Zn2Pb (space group Fm-3m, cubic); DFT-PBEsol (remark: without LO-TO splitting); highest phonon wavenumber at q = 0 (without LO–TO splitting): 119 cm^-1
TaMoC2 (space group P-6m2); SevenNet-l3i5 (machine-learned potential) (remark: without LO-TO splitting); highest phonon wavenumber at q = 0 (without LO–TO splitting): 641 cm^-1
anti-CdCl2-type Cs2O, pressurized to 1.5 GPa; DFT-PBEsol (remark: without LO-TO splitting); highest phonon wavenumber at q = 0 (without LO–TO splitting): 292 cm^-1
NbRu2Al (space group Fm-3m), at 9 GPa; PET-OMAD-S (machine-learned potential) (remark: without LO-TO splitting); highest phonon wavenumber at q = 0 (without LO–TO splitting): 326 cm^-1